Calculated properties

## orthorhombic perovskite MnLaO3, (001) plane strained biaxially by +1.6%, remaining dimensions unchanged
SevenNet-l3i5 (machine-learned potential) results
strain energy per atom: 5.369 meV per atom
mean in-plane stress (negative in compression): 4.086 GPa

## L12 Pt3Pd, strained +3.6% in shear between [110] and [001]
MACE-MPA-0 (machine-learned potential) results
strain energy per atom: 5.032 meV per atom
shear component of the stress tensor: 2.892 GPa

## AuPd (No. 166), (0001) plane strained biaxially by +1%, remaining dimensions unchanged
EAM (force field) results
strain energy per atom: 3.662 meV per atom
mean in-plane stress (negative in compression): 3.599 GPa

## TiTaNi2Al4 (Pmm2), +0.75% shear strain between [001] and [010]
SevenNet-0 (machine-learned potential) results
remark: doubtful: it relaxed to a cell whose proportions differ from the given one's by over 8%
strain energy per atom: 0.056 meV per atom
shear component of the stress tensor: 0.166 GPa

## Sn3Ag5Au4 (No. 156), biaxial ε_∥ = -2.4%, (0001) plane
PBEsol results
remark: doubtful
strain energy per atom: 11.69 meV per atom

## GaInScN3 (No. 44), biaxial ε_∥ = +1.2%, (001) plane
PBEsol results
strain energy per atom: 1.789 meV per atom
mean in-plane stress (negative in compression): 1.797 GPa

## Zn2SeTe (No. 156), strained +4.5% in shear between [1-100] and [0001]
PBEsol results
strain energy per atom: 3.272 meV per atom
shear component of the stress tensor: 0.920 GPa

## ZrPbBr6, two-dimensional crystal, -1.5% equibiaxial in-plane strain
PBEsol results
strain energy per atom: 1.375 meV per atom
mean normal membrane stress (tension positive): -0.261 N/m

## In4Cu3Ni5 (No. 156), +1% axial strain in the [0001] direction
SevenNet-0 (machine-learned potential) results
strain energy per atom: 0.432 meV per atom
uniaxial stress σ (positive in tension): 0.948 GPa

## KSrHfBiO6 (F-43m), +1.5% biaxial strain in the (111) plane, other dimensions held
PET-OMat-S+D3(BJ) (machine-learned potential) results
strain energy per atom: 6.439 meV per atom
mean in-plane stress (negative in compression): 4.588 GPa

## orthorhombic tridymite (SiO2) (C2221), -0.8% biaxial strain in the (100) plane
Vashishta (force field) results
strain energy per atom: 0.406 meV per atom
mean in-plane stress (negative in compression): -0.560 GPa

## Al2O3 (R3m), -0.75% biaxial strain in the (0001) plane
LDA results
strain energy per atom: 2.032 meV per atom
mean in-plane stress (negative in compression): -4.634 GPa

## rock-salt NbC, biaxial ε_∥ = -0.8%, (001) plane
MEAM (force field) results
strain energy per atom: 2.848 meV per atom
mean in-plane stress (negative in compression): -4.893 GPa

## Th3Si2 (No. 127), biaxial ε_∥ = -1%, (100) plane
SevenNet-l3i5 (machine-learned potential) results
strain energy per atom: 2.131 meV per atom
mean in-plane stress (negative in compression): -1.342 GPa

## InBi8LiTe14 (No. 10), -3% axial strain in the [010] direction
PET-OMat-S+D3(BJ) (machine-learned potential) results
strain energy per atom: 3.753 meV per atom
uniaxial stress σ (positive in tension): -1.288 GPa

## NbHf3O8 (No. 115), biaxial ε_∥ = +2%, (001) plane
r²SCAN results
remark: doubtful: it includes the strain energy of another functional's geometry
strain energy per atom: 27.84 meV per atom

## Mn2Ni3Pd3N2 (No. 99), +1.6% axial strain in the [001] direction
SevenNet-l3i5 (machine-learned potential) results
strain energy per atom: 1.147 meV per atom
uniaxial stress σ (positive in tension): 2.763 GPa

## MoV2NbS6 (No. 146), (0001) plane strained biaxially by +1.5%, remaining dimensions unchanged
MACE-MPA-0 (machine-learned potential) results
strain energy per atom: 3.241 meV per atom
mean in-plane stress (negative in compression): 1.931 GPa

## In4Se3S, sheet, +1.6% biaxial strain in its plane
PET-OMat-S+D3(BJ) (machine-learned potential) results
strain energy per atom: 3.660 meV per atom
mean normal membrane stress (tension positive): 1.025 N/m

## SnO, two-dimensional crystal, +1% equibiaxial in-plane strain
PBE results
strain energy per atom: 0.647 meV per atom
mean normal membrane stress (tension positive): 0.321 N/m

## MgO (Fm-3m), -1.2% biaxial strain in the (111) plane
RPBE results
strain energy per atom: 3.279 meV per atom
mean in-plane stress (negative in compression): -4.465 GPa

## InCuPI (No. 24), biaxial ε_∥ = -3%, (100) plane
LDA results
strain energy per atom: 8.259 meV per atom
mean in-plane stress (negative in compression): -1.770 GPa

## Bi2Se3 (No. 62), biaxial ε_∥ = -3%, (010) plane
PET-OMat-S+D3(BJ) (machine-learned potential) results
strain energy per atom: 10.95 meV per atom
mean in-plane stress (negative in compression): -2.198 GPa

## AlGa2InO6 (No. 146), uniaxial strain ∥ [1-100]: -2.25%, transverse dimensions constant
SevenNet-0 (machine-learned potential) results
strain energy per atom: 5.531 meV per atom
uniaxial stress σ (positive in tension): -7.667 GPa